Calculations on ordered Ba0.8Sr0.2Te (R-3m, #166) (+2.4% [0001] uniaxial strain) with HSE yield a lattice constant a of 4.895 Å, a lattice constant c of 61.87 Å, a density of 4.948 g/cm³, a mean distance to the nearest neighbour of 3.487 Å, a shortest distance from Ba to its first shell of neighbours of 3.521 Å and a longest distance from Ba to its first shell of neighbours of 3.522 Å. With r²SCAN, we obtain for CuGe2LaMn (I-4m2, #119) a net moment of 0.80 μB per atom. With r²SCAN, we obtain for ClN3Sr (P21/m, #11) a highest zone-centre vibration of the computed cell of 2164 cm⁻¹. With rVV10, we obtain for S7Se3Sn3Ti2 (P3m1, #156) (-0.75% [11-20] uniaxial strain) a volume of 23.0 Å³ per atom.